B1 indium nitride, point defect Zn(In), site fraction 1/16 by PET-OMat-S (machine-learned potential) -> substitution energy 0.71 eV
Cs2NaFeBr6 [I4/mmm], Ba substituting for Cs, 1 in 6 by r2SCAN+rVV10 (remark: not the ground state) -> substitution energy -2.27 eV
Al₂Cu₂IrPtTi₂ [P-4m2], point defect Si(Al), site fraction 1/8 by r2SCAN+rVV10 -> substitution energy 0.53 eV
AlNb₂Sb₃ [P-4m2], point defect Si(Sb) (8-fold site), site fraction 1/24 by DFT (PBEsol) -> substitution energy -0.74 eV
Cu₂LuO₄ [I4₁/a], point defect Cd(Cu), site fraction 1/8 by DFT (PBEsol) -> substitution energy -0.11 eV
AlGe₂Pt₇ [I4/mmm], point defect Sb(Ge), site fraction 1/6 by r2SCAN meta-GGA -> substitution energy 0.44 eV
Ba₅P₂Sb [Fmmm], point defect Te(P), site fraction 1/8 by BEEF-vdW (remark: doubtful: it includes the strain energy of another functional's geometry) -> substitution energy -0.35 eV
Cs₂Li₂Se₄Zr [C222], point defect S(Se), site fraction 1/16 by r2SCAN meta-GGA -> substitution energy -0.22 eV
double perovskite GeLa₂MgO₆, point defect In(Ge), site fraction 1/4 by BLYP (remark: doubtful: it includes the strain energy of another functional's geometry) -> substitution energy 2.47 eV
CsCl-type ruthenium monosilicide, point defect Ti(Si), site fraction 1/16 by r2SCAN+SOC -> substitution energy -1.02 eV
Cu₅PdZn₆ [C2/m], point defect Li(Zn) (next to 6 Cu, 2 Pd and 4 Zn), site fraction 1/18 by DFT-LDA (remark: doubtful: it includes the strain energy of another functional's geometry) -> substitution energy -0.01 eV
AlAs₃Ga₅P₃ [P3m1], point defect Sn(Ga) (site 1 of 5), site fraction 1/15 by DFT-LDA (remark: doubtful: it includes the strain energy of another functional's geometry) -> substitution energy 1.54 eV
Ag₂F₇K₃ [Ccce], point defect Cu(Ag), site fraction 1/4 by vdW-DF2 (remark: doubtful: it includes the strain energy of another functional's geometry) -> substitution energy -1.43 eV
ordered Zr₀.₂₅Ti₀.₇₅V₂ [P3m1], point defect Mg(Ti) (next to 1 Ti, 12 V and 3 Zr), site fraction 1/9 by HSE06 hybrid DFT -> substitution energy 0.07 eV
Ag₂La₅Sb [I4/mcm], point defect Cu(Ag), site fraction 1/8 by PET-MAD-S 1.6 (machine-learned potential) -> substitution energy 0.19 eV
Pt₃Se₄Te₂ [R3], point defect S(Te) (site 2 of 2), site fraction 1/8 by MACE-MPA-0 (machine-learned potential) (remark: doubtful: it includes the strain energy of another functional's geometry) -> substitution energy 0.17 eV
BaTiO₃ (BTO) [C222₁], point defect As(O) (site 5 of 5), site fraction 1/18 by r2SCAN+D3(BJ)-ATM -> substitution energy 7.62 eV
Al₅Ir₄Ta [P4/mmm], point defect In(Al) (site 2 of 3), site fraction 1/20 by HSE06 hybrid DFT -> substitution energy 1.72 eV
zinc aluminate spinel [Fd-3m], point defect Nb(Zn), site fraction 1/8 by DFT-LDA (remark: doubtful: it includes the strain energy of another functional's geometry) -> substitution energy 4.35 eV
braggite (PdPt₃S₄), point defect Cl(S), site fraction 1/16 by r2SCAN+SOC (remark: doubtful: it includes the strain energy of another functional's geometry) -> substitution energy 1.41 eV
Co₆Ge₆Zr [Immm], point defect As(Ge) (site 3 of 3), site fraction 1/12 by r2SCAN+SOC (remark: doubtful: it includes the strain energy of another functional's geometry) -> substitution energy 0.06 eV
Ni₄PdTi [F-43m], point defect Fe(Pd), site fraction 1/4 by DFT (PBEsol) -> substitution energy 0.82 eV
ordered Hf₀.₅Zr₁.₅S₃ [C2/m], point defect Te(S) (site 2 of 2), site fraction 1/18 by HSE06 hybrid DFT (remark: doubtful: the cells may differ in a second way, such as a distortion that only some of them made, so their differences needn't come from the stated change) -> substitution energy 1.39 eV
CN₂NbTa₂ [P3m1], point defect Mo(Nb), site fraction 1/4 by DFT (PBEsol) -> substitution energy 0.38 eV
Mn5Ir [P-62m], Ni substituting for Mn (next to 2 Ir and 10 Mn), 1 in 30 by PET-OMat-S (machine-learned potential) -> substitution energy 0.12 eV
N₃NbTa₅ [R3], point defect Sb(Ta) (site 3 of 3), site fraction 1/20 by PET-MAD-S 1.6 (machine-learned potential) -> substitution energy 2.83 eV
AuS₂ScSeSn [Cmcm], point defect Br(Se), site fraction 1/6 by r2SCAN meta-GGA (remark: doubtful) -> substitution energy 0.12 eV
AlNi₄U [F-43m], point defect Tl(Al), site fraction 1/4 by r2SCAN+SOC -> substitution energy 1.45 eV
ordered SnMoS₃.₅Te₀.₅ [Cm], point defect W(Mo), site fraction 1/6 by r2SCAN meta-GGA -> substitution energy 0.16 eV
AsIn₇N₃P₃ [Cm], point defect C(P) (site 1 of 3), site fraction 1/6 by HSE06 hybrid DFT (remark: doubtful: it includes the strain energy of another functional's geometry) -> substitution energy 3.38 eV
D019 trititanium aluminide, point defect Sr(Ti), site fraction 1/18 by SevenNet-l3i5 (machine-learned potential) -> substitution energy 2.76 eV
cubic triniobium tin, point defect Zn(Sn), site fraction 1/8 by OFR2 (remark: doubtful: it includes the strain energy of another functional's geometry) -> substitution energy 1.11 eV